Computed values

[GGA-PBEsol] orthorhombic Mg1 Pb2 S1 Se2 (Imm2, orthorhombic), uniaxial strain ε = +1.5% along [100]: energy relative to the unstrained cell = 1.229 meV/atom, uniaxial stress, positive in tension = 1.057 GPa
[r2SCAN meta-GGA] orthorhombic ordered In₀.₂Ga₀.₂Al₀.₆P (Imm2, orthorhombic), -1% biaxial strain parallel to (001): energy relative to the unstrained cell = 1.787 meV/atom, mean in-plane stress, positive in tension = -1.350 GPa